First-principles data

Calculations on rhombohedral F₆MnV (space group R3̄, no. 148) with BLYP yield a density of states within about 0.2 eV of the Fermi energy of 0.836 states/eV per atom, a spin polarisation near the Fermi level of 100 % and a maximum spin magnetic moment on a single atom of 4.272 μB.

Calculations on gallium(III) antimonide (GaSb) (+6.75% shear strain between [110] and [001]) with revTPSS yield a computed bandgap energy of 0.00 eV. In the lab, unstrained GaSb (zinc-blende, F-43m) shows a band gap of 0.68 eV (direct).

Calculations on orthorhombic La₂MgSr (space group Pmm2, no. 25) with PBEsol (remark: without LO-TO splitting) yield a highest phonon wavenumber at q = 0 (without LO–TO splitting) of 175 1/cm.

Calculations on orthorhombic InRbSe (space group Cmcm, no. 63) (+1% uniaxial strain along [010]) with r²SCAN (remark: doubtful: the gap is so narrow that the bands may be crossed or inverted) yield a computed bandgap energy of 0.12 eV.

With MACE-MPA-0+D3(BJ) (machine-learned potential), we obtain for orthorhombic Al₂As₃Ga₂Sb (space group Pmm2, no. 25) (+1.5% biaxial strain in the (001) plane) an atomic volume of 24.4 Å³ per atom.

Calculations on rhombohedral Ga₄HgP₄Se (space group R3m, no. 160) with PBEsol yield a ΔEf of -0.35 eV per atom.

Calculations on RhAgCu4 (space group F-43m) with MS-B86bl yield a density of states within about 0.2 eV of the Fermi energy of 0.435 states/eV per atom.

Calculations on monoclinic MoS₄Zr (space group Cm, no. 8) with GFN1-xTB (tight binding) (remark: doubtful: it relaxed to a cell whose proportions differ from the given one's by over 8%) yield an incompressibility of 50 GPa.